Relaxed structures from a DFT study of Ge on Al's site next to Zn on Al's site in AlN (P63mc)

They can include metastable forms and reference structures, such as a clean host or a free molecule. Learned potentials proposed many of the starting structures, and made any amorphous part.

A periodic cell (Al148GeN150Zn, charge +1, net moment 1 μB), relaxed in r2SCAN:
300
Lattice="15.5355 0 0 -7.7677 13.4541 0 0 0 14.9367" pbc="T T T"
Al 0.006 1.8 0
Al 3.104 1.797 0
Al 6.2 1.812 0.001
Al 9.308 1.823 0.008
Al 12.454 1.807 0.007
Al -1.551 4.486 -0.001
Al 1.552 4.484 0
Al 4.655 4.49 0.001
Al 10.879 4.494 0.003
Al -3.111 7.168 0.001
Al 3.108 7.164 0
Al 9.322 7.176 -0.001
Al -1.568 9.846 0.001
Al 1.563 9.835 0.003
Al 4.662 9.839 0.005
Al 7.771 9.864 0.001
Al -6.22 12.559 0
Al -3.129 12.557 0.001
Al 6.243 12.572 0.008
N -0.003 1.794 1.9
N 3.103 1.796 1.901
N 6.206 1.803 1.904
N 9.327 1.799 1.902
N 12.427 1.792 1.899
N -1.554 4.483 1.899
N 1.551 4.485 1.9
N 4.656 4.488 1.901
N 7.768 4.485 1.899
N 10.877 4.485 1.902
N -3.108 7.171 1.901
N 0 7.175 1.899
N 3.106 7.175 1.901
N 6.212 7.177 1.899
N 9.321 7.175 1.9
N -4.663 9.866 1.901
N -1.558 9.858 1.904
N 1.557 9.862 1.899
N 4.658 9.869 1.898
N 7.765 9.868 1.901
N -6.222 12.559 1.901
N -3.12 12.559 1.904
N 3.112 12.559 1.885
N 6.212 12.559 1.9
N -0.01 12.562 2.034
Al 1.552 0.899 2.492
Al 4.654 0.9 2.491
Al 7.759 0.937 2.495
Al 10.876 0.925 2.505
Al 13.987 0.901 2.498
Al 0 3.589 2.491
Al 3.104 3.59 2.491
Al 6.208 3.598 2.491
Al 9.322 3.601 2.494
Al 12.43 3.594 2.494
Al -1.555 6.277 2.49
Al 1.552 6.276 2.491
Al 4.66 6.279 2.492
Al 7.767 6.28 2.489
Al 10.874 6.28 2.492
Al -3.115 8.962 2.491
Al -0.005 8.963 2.492
Al 3.11 8.96 2.495
Al 6.218 8.965 2.492
Al 9.32 8.968 2.49
Al -1.595 11.641 2.491
Al 1.557 11.631 2.502
Al 4.689 11.647 2.505
Al -4.672 11.658 2.491
Al 7.771 11.658 2.495
N 1.551 0.897 4.391
N 4.658 0.898 4.391
N 7.767 0.902 4.397
N 10.875 0.892 4.39
N 13.98 0.897 4.393
N -0.001 3.588 4.39
N 3.106 3.589 4.39
N 6.213 3.59 4.391
N 9.321 3.588 4.391
N 12.427 3.586 4.391
N -1.554 6.278 4.39
N 1.553 6.279 4.39
N 4.66 6.28 4.39
N 7.766 6.279 4.389
N 10.873 6.278 4.391
N -3.11 8.968 4.391
N 0.001 8.97 4.39
N 3.107 8.97 4.391
N 6.211 8.971 4.39
N 9.319 8.97 4.39
N -4.665 11.66 4.391
N -1.557 11.659 4.396
N 1.56 11.662 4.391
N 4.655 11.663 4.39
N 7.764 11.661 4.392
Al 0.001 1.796 4.983
Al 3.103 1.796 4.981
Al 6.205 1.8 4.982
Al 9.323 1.8 4.986
Al 12.432 1.797 4.986
Al -1.553 4.485 4.981
Al 1.553 4.485 4.98
Al 4.658 4.487 4.981
Al 7.766 4.487 4.981
Al 10.875 4.487 4.982
Al -3.109 7.174 4.981
Al -0.001 7.172 4.98
Al 3.106 7.172 4.982
Al 6.214 7.175 4.981
Al 9.32 7.176 4.98
Al -4.664 9.865 4.981
Al -1.557 9.858 4.982
Al 1.553 9.857 4.985
Al 4.66 9.863 4.985
Al 7.767 9.865 4.982
Al -6.217 12.558 4.982
Al -3.117 12.561 4.981
Al -0.004 12.56 4.978
Al 3.111 12.56 4.997
Al 6.217 12.559 4.986
N -0.001 1.794 6.881
N 3.107 1.794 6.88
N 6.215 1.794 6.881
N 9.321 1.793 6.883
N 12.427 1.793 6.882
N -1.554 4.484 6.88
N 1.553 4.485 6.879
N 4.66 4.485 6.88
N 7.767 4.485 6.88
N 10.875 4.484 6.881
N -3.107 7.175 6.879
N 0 7.176 6.879
N 3.106 7.176 6.88
N 6.214 7.176 6.88
N 9.32 7.176 6.879
N -4.662 9.866 6.88
N -1.554 9.867 6.88
N 1.553 9.868 6.882
N 4.66 9.868 6.882
N 7.767 9.866 6.881
N -6.215 12.557 6.881
N -3.107 12.557 6.881
N 0 12.557 6.877
N 3.106 12.557 6.889
N 6.212 12.557 6.883
Al 1.553 0.897 7.47
Al 4.658 0.898 7.469
Al 7.766 0.897 7.471
Al 10.876 0.901 7.474
Al 13.983 0.898 7.471
Al 0 3.589 7.47
Al 3.106 3.588 7.469
Al 6.213 3.59 7.47
Al 9.32 3.592 7.47
Al 12.429 3.59 7.47
Al -1.554 6.278 7.469
Al 1.553 6.278 7.469
Al 4.661 6.278 7.469
Al 7.767 6.28 7.47
Al 10.874 6.28 7.469
Al -3.11 8.968 7.469
Al -0.002 8.967 7.469
Al 3.108 8.967 7.471
Al 6.216 8.968 7.471
Al 9.321 8.969 7.47
Al -4.663 11.659 7.469
Al -1.555 11.66 7.47
Al 1.55 11.66 7.475
Al 4.664 11.658 7.474
Al 7.769 11.659 7.47
N 1.554 0.897 9.369
N 4.662 0.896 9.37
N 7.768 0.896 9.372
N 10.875 0.899 9.374
N 13.983 0.897 9.371
N 0 3.588 9.369
N 3.107 3.587 9.369
N 6.215 3.587 9.37
N 9.321 3.588 9.37
N 12.429 3.588 9.37
N -1.554 6.279 9.368
N 1.553 6.278 9.369
N 4.661 6.278 9.369
N 7.768 6.278 9.37
N 10.874 6.279 9.368
N -3.107 8.969 9.368
N 0 8.969 9.369
N 3.107 8.969 9.37
N 6.214 8.969 9.371
N 9.321 8.969 9.369
N -4.66 11.66 9.37
N -1.552 11.66 9.371
N 1.552 11.66 9.375
N 4.662 11.659 9.374
N 7.769 11.66 9.37
Al 3.108 12.557 9.946
Al 0.003 1.796 9.957
Al 3.106 1.795 9.959
Al 6.213 1.795 9.957
Al 9.319 1.798 9.954
Al 12.433 1.798 9.955
Al -1.552 4.486 9.957
Al 1.554 4.484 9.957
Al 4.66 4.484 9.958
Al 7.767 4.486 9.959
Al 10.875 4.487 9.957
Al -3.107 7.175 9.957
Al 0 7.173 9.958
Al 3.107 7.172 9.957
Al 6.214 7.174 9.958
Al 9.321 7.176 9.958
Al -4.661 9.866 9.959
Al -1.555 9.865 9.956
Al 1.553 9.861 9.955
Al 4.662 9.862 9.956
Al 7.77 9.865 9.957
Al -6.213 12.558 9.958
Al -3.108 12.556 9.957
Al -0.004 12.558 9.964
Al 6.22 12.558 9.955
N 0.001 1.794 11.858
N 3.107 1.794 11.859
N 6.212 1.795 11.859
N 9.326 1.795 11.858
N 12.43 1.794 11.861
N -1.553 4.484 11.858
N 1.554 4.484 11.857
N 4.66 4.485 11.857
N 7.768 4.484 11.86
N 10.876 4.485 11.856
N -3.107 7.174 11.856
N 0 7.174 11.858
N 3.107 7.174 11.857
N 6.214 7.175 11.859
N 9.321 7.175 11.858
N -4.66 9.866 11.859
N -1.553 9.862 11.856
N 1.554 9.862 11.857
N 4.661 9.867 11.862
N 7.768 9.866 11.858
N -6.215 12.558 11.858
N -3.108 12.558 11.859
N 0.002 12.556 11.872
N 3.113 12.559 11.852
N 6.217 12.558 11.859
Al 1.555 0.897 12.446
Al 4.659 0.898 12.45
Al 7.767 0.904 12.45
Al 10.877 0.899 12.41
Al 13.988 0.9 12.443
Al 0.001 3.589 12.445
Al 3.107 3.588 12.447
Al 6.212 3.591 12.449
Al 9.323 3.594 12.446
Al 12.429 3.593 12.443
Al -1.555 6.278 12.445
Al 1.553 6.276 12.445
Al 4.661 6.277 12.446
Al 7.769 6.279 12.446
Al 10.875 6.28 12.446
Al -3.11 8.965 12.448
Al -0.003 8.965 12.444
Al 3.108 8.962 12.445
Al 6.218 8.966 12.444
Al 9.322 8.968 12.447
Al -4.663 11.659 12.449
Al -1.56 11.653 12.449
Al 1.561 11.655 12.419
Al 4.667 11.66 12.412
Al 7.773 11.658 12.443
N 1.55 0.897 14.348
N 10.88 0.877 14.348
N 13.983 0.898 14.347
N 7.769 1.005 14.338
N -0.002 3.588 14.346
N 3.104 3.589 14.348
N 6.206 3.604 14.348
N 9.336 3.599 14.347
N 12.426 3.583 14.346
N -1.554 6.277 14.347
N 1.553 6.278 14.347
N 4.661 6.281 14.346
N 7.768 6.281 14.347
N 10.874 6.277 14.346
N -3.117 8.952 14.348
N 0.003 8.973 14.348
N 3.115 8.956 14.348
N 6.214 8.975 14.346
N 9.318 8.968 14.347
N -1.646 11.602 14.34
N 1.657 11.619 14.328
N -4.681 11.659 14.348
N 4.666 11.671 14.348
N 7.761 11.659 14.345
N 4.657 0.898 14.351
Al 7.766 4.488 14.934
Al -0.001 7.171 14.935
Al 6.215 7.173 14.935
Al -4.663 9.864 14.935
Zn -0.031 12.571 14.89
Ge 3.119 12.551 14.935

A periodic cell (Al148GeN150Zn), relaxed in r2SCAN:
300
Lattice="15.5355 0 0 -7.7677 13.4541 0 0 0 14.9367" pbc="T T T"
Al 0.006 1.799 0.002
Al 3.11 1.793 -0.001
Al 9.289 1.808 0.006
Al 12.447 1.803 0.008
Al -1.552 4.487 0
Al 1.552 4.485 0.001
Al 4.657 4.487 0.001
Al 10.876 4.49 0.004
Al -3.11 7.173 0.002
Al -0.002 7.179 -0.001
Al 3.107 7.166 0.002
Al 6.215 7.172 -0.001
Al 9.323 7.175 0
Al 1.559 9.849 0.007
Al 4.659 9.841 0.005
Al -1.565 9.871 -0.001
Al 7.772 9.865 0.002
Ge 3.105 12.546 0
Al -6.215 12.558 0.001
Zn -0.037 12.571 0.03
Al 6.24 12.571 0.01
N -0.002 1.794 1.901
N 3.105 1.794 1.901
N 6.213 1.797 1.904
N 9.324 1.795 1.903
N 12.427 1.791 1.901
N -1.554 4.483 1.9
N 1.552 4.485 1.901
N 4.658 4.487 1.902
N 7.768 4.485 1.899
N 10.876 4.485 1.904
N -3.108 7.172 1.903
N 0 7.176 1.9
N 3.107 7.175 1.903
N 6.213 7.177 1.9
N 9.321 7.175 1.901
N -4.662 9.866 1.9
N -1.556 9.863 1.905
N 1.558 9.866 1.904
N 4.66 9.869 1.9
N 7.766 9.867 1.902
N -6.219 12.558 1.902
N -3.112 12.557 1.903
N 3.111 12.556 1.888
N 6.213 12.558 1.902
N 0.001 12.557 2.046
Al 1.555 0.898 2.49
Al 4.663 0.894 2.488
Al 7.762 0.894 2.505
Al 10.869 0.92 2.504
Al 13.985 0.9 2.497
Al 0 3.589 2.491
Al 3.107 3.587 2.49
Al 6.212 3.586 2.488
Al 9.319 3.591 2.491
Al 12.428 3.592 2.493
Al -1.554 6.28 2.49
Al 1.552 6.278 2.491
Al 4.66 6.277 2.492
Al 7.768 6.277 2.489
Al 10.874 6.28 2.492
Al -3.107 8.97 2.489
Al -0.005 8.972 2.491
Al 3.105 8.965 2.496
Al 6.217 8.966 2.492
Al 9.323 8.969 2.49
Al 1.526 11.649 2.517
Al 4.682 11.648 2.505
Al -4.66 11.661 2.488
Al -1.556 11.661 2.502
Al 7.773 11.659 2.495
N 1.551 0.897 4.39
N 4.659 0.898 4.391
N 7.768 0.914 4.411
N 10.875 0.891 4.392
N 13.981 0.897 4.393
N -0.001 3.588 4.391
N 3.105 3.589 4.39
N 6.212 3.592 4.39
N 9.323 3.59 4.391
N 12.428 3.586 4.391
N -1.554 6.277 4.39
N 1.553 6.279 4.39
N 4.66 6.28 4.391
N 7.767 6.28 4.389
N 10.873 6.278 4.391
N -3.11 8.966 4.391
N 0.002 8.97 4.392
N 3.11 8.967 4.393
N 6.213 8.971 4.391
N 9.319 8.969 4.39
N -4.667 11.66 4.39
N -1.568 11.652 4.409
N 1.574 11.654 4.41
N 4.659 11.663 4.391
N 7.764 11.66 4.392
Al 0.002 1.795 4.982
Al 3.107 1.794 4.978
Al 6.211 1.798 4.983
Al 9.318 1.798 4.988
Al 12.429 1.795 4.985
Al -1.553 4.485 4.981
Al 1.553 4.485 4.98
Al 4.659 4.485 4.979
Al 7.766 4.485 4.979
Al 10.874 4.486 4.981
Al -3.108 7.175 4.979
Al -0.001 7.176 4.979
Al 3.107 7.173 4.981
Al 6.214 7.175 4.981
Al 9.32 7.176 4.98
Al -4.661 9.866 4.978
Al -1.558 9.864 4.983
Al 1.556 9.861 4.989
Al 4.66 9.863 4.985
Al 7.768 9.865 4.982
Al -6.215 12.558 4.98
Al -3.112 12.557 4.982
Al -0.004 12.559 4.959
Al 3.109 12.556 5.001
Al 6.217 12.559 4.986
N -0.001 1.794 6.881
N 3.104 1.796 6.878
N 6.21 1.797 6.882
N 9.325 1.796 6.884
N 12.429 1.794 6.882
N -1.554 4.484 6.88
N 1.552 4.485 6.88
N 4.659 4.486 6.879
N 7.767 4.486 6.878
N 10.875 4.485 6.88
N -3.108 7.174 6.879
N -0.001 7.173 6.879
N 3.107 7.175 6.881
N 6.214 7.176 6.88
N 9.32 7.176 6.88
N -4.663 9.866 6.878
N -1.555 9.862 6.882
N 1.554 9.863 6.885
N 4.661 9.867 6.883
N 7.767 9.866 6.881
N -6.217 12.558 6.879
N -3.112 12.559 6.881
N 0.001 12.557 6.87
N 3.111 12.559 6.892
N 6.213 12.557 6.883
Al 1.554 0.897 7.469
Al 4.658 0.898 7.467
Al 7.765 0.895 7.461
Al 10.875 0.901 7.474
Al 13.983 0.898 7.471
Al 0 3.589 7.47
Al 3.106 3.588 7.469
Al 6.213 3.589 7.469
Al 9.32 3.59 7.47
Al 12.428 3.59 7.47
Al -1.554 6.279 7.469
Al 1.552 6.278 7.47
Al 4.66 6.278 7.47
Al 7.767 6.278 7.47
Al 10.874 6.279 7.469
Al -3.109 8.969 7.468
Al -0.002 8.967 7.469
Al 3.107 8.968 7.472
Al 6.215 8.968 7.471
Al 9.322 8.969 7.47
Al -4.662 11.66 7.468
Al -1.554 11.661 7.46
Al 1.548 11.66 7.466
Al 4.663 11.659 7.476
Al 7.769 11.66 7.471
N 1.552 0.897 9.369
N 4.657 0.899 9.362
N 7.766 0.897 9.362
N 10.877 0.9 9.371
N 13.982 0.898 9.372
N -0.001 3.588 9.37
N 3.106 3.588 9.368
N 6.213 3.591 9.366
N 9.32 3.591 9.368
N 12.428 3.589 9.37
N -1.554 6.279 9.369
N 1.553 6.279 9.369
N 4.66 6.279 9.37
N 7.767 6.279 9.37
N 10.874 6.279 9.368
N -3.11 8.968 9.366
N -0.001 8.967 9.365
N 3.108 8.968 9.371
N 6.214 8.969 9.372
N 9.32 8.969 9.369
N -4.664 11.659 9.366
N -1.555 11.66 9.36
N 1.552 11.66 9.367
N 4.663 11.658 9.374
N 7.768 11.66 9.37
Al 3.105 12.558 9.944
Al 0.002 1.795 9.959
Al 3.108 1.794 9.958
Al 6.211 1.794 9.952
Al 9.316 1.796 9.951
Al 12.429 1.797 9.957
Al -1.554 4.487 9.959
Al 1.554 4.485 9.959
Al 4.66 4.484 9.959
Al 7.766 4.484 9.96
Al 10.873 4.486 9.958
Al -3.108 7.177 9.958
Al -0.001 7.176 9.959
Al 3.106 7.174 9.959
Al 6.214 7.174 9.959
Al 9.321 7.176 9.959
Al -4.66 9.867 9.959
Al -1.555 9.867 9.952
Al 1.55 9.864 9.953
Al 4.66 9.863 9.958
Al 7.769 9.866 9.959
Al -6.212 12.557 9.958
Al -3.108 12.558 9.952
Al -0.006 12.559 9.958
Al 6.218 12.558 9.957
N 6.207 1.797 11.844
N 9.327 1.797 11.847
N -1.554 9.86 11.843
N -3.114 12.561 11.843
N 3.112 12.56 11.845
N -0.001 1.795 11.859
N 3.104 1.796 11.858
N 12.429 1.794 11.862
N -1.554 4.485 11.86
N 1.553 4.485 11.859
N 4.659 4.486 11.857
N 7.767 4.484 11.86
N 10.875 4.486 11.857
N -3.108 7.174 11.857
N 0 7.175 11.859
N 3.106 7.175 11.859
N 6.213 7.176 11.86
N 9.321 7.175 11.859
N -4.661 9.867 11.859
N 1.552 9.863 11.851
N 4.66 9.867 11.864
N 7.767 9.866 11.859
N -6.217 12.558 11.858
N -0.001 12.557 11.855
N 6.215 12.558 11.861
Al 1.556 0.897 12.447
Al 4.662 0.895 12.446
Al 10.87 0.897 12.411
Al 13.985 0.899 12.445
Al 0.001 3.589 12.447
Al 3.107 3.587 12.448
Al 6.211 3.584 12.45
Al 9.321 3.587 12.447
Al 12.427 3.592 12.445
Al -1.555 6.281 12.447
Al 1.552 6.279 12.448
Al 4.659 6.277 12.448
Al 7.768 6.277 12.448
Al 10.875 6.28 12.448
Al -3.105 8.971 12.45
Al -0.006 8.973 12.443
Al 3.102 8.967 12.448
Al 6.217 8.967 12.446
Al 9.324 8.969 12.448
Al -4.657 11.663 12.449
Al 1.552 11.661 12.423
Al 4.66 11.662 12.415
Al 7.772 11.659 12.445
Al 7.761 0.903 12.455
Al -1.563 11.657 12.454
N 1.55 0.898 14.348
N 4.656 0.898 14.346
N 10.878 0.876 14.347
N 13.982 0.898 14.349
N 7.767 1.008 14.309
N -0.002 3.588 14.348
N 3.103 3.589 14.349
N 6.204 3.603 14.348
N 9.337 3.596 14.348
N 12.426 3.582 14.348
N -1.554 6.277 14.348
N 1.551 6.278 14.349
N 4.66 6.28 14.348
N 7.768 6.28 14.348
N 10.875 6.277 14.348
N -3.115 8.952 14.348
N 0.003 8.975 14.346
N 6.214 8.975 14.348
N 9.319 8.968 14.348
N -1.65 11.602 14.309
N 1.664 11.614 14.311
N -4.681 11.661 14.348
N 4.666 11.672 14.349
N 7.761 11.659 14.347
N 3.114 8.956 14.35
Al 6.216 1.798 14.933
Al 7.766 4.482 14.933
Al -4.658 9.867 14.934
Al -3.109 12.549 14.933

A periodic cell (Al148GeN150Zn, charge -2), relaxed in r2SCAN:
300
Lattice="15.5355 0 0 -7.7677 13.4541 0 0 0 14.9367" pbc="T T T"
Al -0.008 1.791 0.001
Al 3.107 1.793 0.002
Al 1.552 4.481 0.002
Al 4.661 4.489 0.001
Al 7.768 4.481 0
Al -3.108 7.177 0
Al -4.66 9.868 0.003
Zn 4.648 9.893 0.024
Al -3.107 12.558 -0.001
Ge 3.09 12.572 0.059
N -0.007 1.79 1.904
N 3.108 1.793 1.902
N 6.223 1.787 1.901
N 9.338 1.785 1.9
N 12.413 1.785 1.896
N -1.554 4.484 1.898
N 1.553 4.481 1.903
N 4.661 4.483 1.902
N 7.769 4.48 1.9
N 10.875 4.484 1.9
N -3.107 7.176 1.901
N 0 7.176 1.898
N 3.105 7.181 1.905
N 6.216 7.171 1.902
N 9.322 7.175 1.901
N -4.658 9.867 1.903
N -1.555 9.868 1.902
N 1.552 9.885 1.9
N 7.772 9.866 1.906
N 0.019 12.547 1.899
N -6.216 12.558 1.899
N -3.106 12.558 1.899
N 6.199 12.551 1.908
N 4.665 9.88 2.052
Al 1.549 0.895 2.487
Al 4.665 0.896 2.487
Al 7.788 0.885 2.492
Al 13.964 0.885 2.495
Al -0.003 3.585 2.488
Al 3.108 3.588 2.489
Al 6.216 3.585 2.486
Al 9.322 3.58 2.49
Al 12.427 3.58 2.488
Al -1.552 6.279 2.486
Al 1.557 6.283 2.485
Al 4.659 6.287 2.485
Al 7.765 6.278 2.485
Al 10.874 6.277 2.488
Al -3.105 8.971 2.49
Al 0.009 8.976 2.486
Al 3.112 8.991 2.506
Al 6.207 8.972 2.502
Al 9.318 8.971 2.489
Al -4.662 11.662 2.487
Al -1.544 11.663 2.488
Al 7.758 11.659 2.489
Al 10.877 0.902 2.605
Al 4.687 11.639 2.646
Al 1.556 11.652 2.602
N 3.124 12.553 2.797
N 1.558 0.899 4.389
N 4.657 0.899 4.388
N 7.766 0.898 4.398
N 13.985 0.901 4.402
N 0.002 3.59 4.389
N 3.107 3.586 4.39
N 6.211 3.588 4.388
N 9.308 3.61 4.39
N 12.443 3.611 4.389
N -1.556 6.279 4.386
N 1.55 6.271 4.388
N 4.661 6.273 4.391
N 7.772 6.275 4.387
N 10.876 6.28 4.389
N -0.016 8.945 4.389
N 6.243 8.936 4.411
N -3.109 8.968 4.39
N 3.092 8.958 4.42
N 9.328 8.967 4.391
N -4.66 11.66 4.387
N -1.581 11.662 4.389
N 7.797 11.662 4.393
N 10.875 1.04 4.514
N 1.434 11.591 4.514
N 4.785 11.603 4.555
Al 3.11 12.558 4.766
Al 0.002 1.796 4.977
Al 3.107 1.795 4.978
Al 6.213 1.795 4.976
Al 9.304 1.827 5.016
Al 12.446 1.827 5.018
Al -1.548 4.493 4.978
Al 1.554 4.483 4.978
Al 4.659 4.484 4.977
Al 7.763 4.491 4.977
Al 10.875 4.483 4.974
Al -3.107 7.175 4.976
Al -0.004 7.167 4.976
Al 3.104 7.17 4.979
Al 6.221 7.163 4.982
Al 9.321 7.175 4.975
Al 1.531 9.834 5.02
Al 4.682 9.829 5.001
Al -4.66 9.867 4.976
Al -1.553 9.867 4.973
Al 7.77 9.865 4.98
Al -6.204 12.558 4.978
Al -3.116 12.558 4.978
Al -0.036 12.555 5.015
Al 6.258 12.56 5.028
N 3.103 12.561 6.818
N 0.013 1.802 6.877
N 3.107 1.795 6.879
N 6.201 1.801 6.876
N 9.294 1.814 6.906
N 12.454 1.814 6.907
N -1.549 4.491 6.88
N 1.554 4.482 6.879
N 4.659 4.481 6.877
N 7.762 4.489 6.879
N 10.875 4.489 6.877
N -3.108 7.175 6.879
N -0.004 7.167 6.877
N 3.105 7.156 6.879
N 6.217 7.163 6.883
N 9.322 7.175 6.878
N 1.546 9.836 6.91
N 4.664 9.831 6.9
N -4.66 9.867 6.879
N -1.559 9.865 6.875
N 7.774 9.866 6.882
N -6.204 12.56 6.88
N -3.115 12.559 6.879
N -0.032 12.571 6.904
N 6.249 12.575 6.915
Al 10.874 0.887 7.405
Al 1.561 11.667 7.404
Al 4.651 11.663 7.393
Al 1.556 0.898 7.47
Al 4.658 0.898 7.469
Al 7.753 0.905 7.472
Al 13.996 0.907 7.476
Al 0.002 3.59 7.47
Al 3.107 3.588 7.469
Al 6.212 3.59 7.469
Al 9.318 3.599 7.473
Al 12.431 3.599 7.474
Al -1.554 6.279 7.472
Al 1.551 6.275 7.469
Al 4.661 6.274 7.468
Al 7.768 6.278 7.472
Al 10.874 6.28 7.468
Al -3.108 8.969 7.468
Al -0.009 8.961 7.472
Al 3.109 8.953 7.467
Al 6.219 8.962 7.469
Al 9.322 8.969 7.468
Al -4.661 11.66 7.472
Al -1.565 11.657 7.472
Al 7.78 11.658 7.476
N 10.874 0.908 9.325
N 1.543 11.658 9.321
N 4.664 11.658 9.319
N 1.555 0.897 9.37
N 4.657 0.897 9.37
N 7.753 0.905 9.36
N 13.994 0.907 9.362
N 0 3.59 9.37
N 3.106 3.587 9.37
N 6.212 3.59 9.369
N 9.32 3.604 9.366
N 12.428 3.604 9.367
N -1.556 6.279 9.371
N 1.549 6.275 9.367
N 4.661 6.273 9.364
N 7.77 6.279 9.369
N 10.874 6.282 9.369
N -3.111 8.968 9.368
N -0.017 8.96 9.363
N 3.107 8.955 9.355
N 6.225 8.963 9.362
N 9.325 8.967 9.367
N -4.662 11.66 9.372
N -1.569 11.654 9.365
N 7.781 11.655 9.365
Al 9.318 1.797 9.921
Al 12.43 1.796 9.922
Al 1.552 9.863 9.914
Al 4.66 9.867 9.928
Al -0.004 12.558 9.92
Al 3.105 12.558 9.886
Al 6.213 12.556 9.919
Al 0.001 1.795 9.963
Al 3.106 1.794 9.962
Al 6.211 1.796 9.961
Al -1.554 4.487 9.963
Al 1.553 4.486 9.962
Al 4.66 4.487 9.962
Al 7.766 4.488 9.963
Al 10.873 4.489 9.961
Al -3.109 7.176 9.961
Al -0.001 7.176 9.963
Al 3.107 7.173 9.957
Al 6.212 7.176 9.958
Al 9.319 7.177 9.963
Al -4.663 9.866 9.961
Al -1.557 9.865 9.96
Al 7.768 9.865 9.958
Al -6.216 12.556 9.965
Al -3.11 12.556 9.963
N 9.305 1.804 11.811
N 12.442 1.802 11.813
N 3.107 7.164 11.845
N 6.212 7.169 11.848
N 1.547 9.853 11.796
N 4.657 9.861 11.818
N 7.772 9.871 11.846
N -0.018 12.567 11.81
N 3.093 12.565 11.771
N 6.224 12.566 11.807
N 0.004 1.797 11.859
N 3.106 1.794 11.861
N 6.208 1.796 11.859
N -1.553 4.487 11.861
N 1.553 4.483 11.859
N 4.659 4.483 11.86
N 7.765 4.486 11.859
N 10.873 4.486 11.859
N -3.109 7.176 11.861
N -0.001 7.174 11.861
N 9.319 7.177 11.861
N -4.661 9.867 11.859
N -1.557 9.867 11.857
N -6.215 12.559 11.862
N -3.111 12.558 11.861
Al 7.773 0.893 12.427
Al 10.873 0.903 12.364
Al 13.975 0.89 12.433
Al 9.319 3.58 12.444
Al 12.427 3.579 12.443
Al 0.01 8.978 12.445
Al 3.101 8.974 12.44
Al -1.546 11.664 12.443
Al 1.546 11.653 12.357
Al 4.649 11.67 12.377
Al 7.751 11.662 12.442
Al 1.55 0.897 12.452
Al 4.66 0.897 12.45
Al -0.001 3.587 12.452
Al 3.106 3.589 12.451
Al 6.213 3.588 12.451
Al -1.553 6.28 12.452
Al 1.558 6.281 12.453
Al 4.659 6.284 12.45
Al 7.76 6.282 12.454
Al 10.872 6.279 12.452
Al -3.107 8.972 12.452
Al 6.207 8.975 12.455
Al 9.313 8.974 12.455
Al -4.664 11.66 12.452
N 10.871 0.996 14.214
N 1.48 11.615 14.208
N 4.667 11.77 14.212
N 4.661 0.898 14.349
N 7.773 0.893 14.335
N 13.985 0.91 14.339
N 9.315 3.59 14.346
N 12.432 3.595 14.344
N -1.556 6.279 14.35
N 4.658 6.275 14.349
N 3.006 8.917 14.297
N 6.303 8.918 14.309
N -3.109 8.971 14.35
N -0.022 8.965 14.344
N -1.561 11.665 14.345
N 7.758 11.666 14.345
N 1.554 0.899 14.351
N 0 3.586 14.35
N 3.107 3.584 14.35
N 6.212 3.583 14.35
N 1.546 6.261 14.35
N 7.772 6.264 14.351
N 10.874 6.279 14.35
N 9.336 8.974 14.352
N -4.664 11.663 14.35
Al 6.224 1.787 14.934
Al 9.335 1.787 14.928
Al 12.416 1.789 14.922
Al -1.554 4.485 14.935
Al 10.873 4.481 14.933
Al 0.003 7.179 14.932
Al 3.1 7.192 14.932
Al 6.216 7.188 14.932
Al 9.315 7.179 14.935
Al -1.554 9.87 14.935
Al 1.554 9.869 14.92
Al 7.756 9.862 14.934
Al 0.02 12.546 14.925
Al -6.227 12.555 14.935
Al 6.181 12.556 14.932
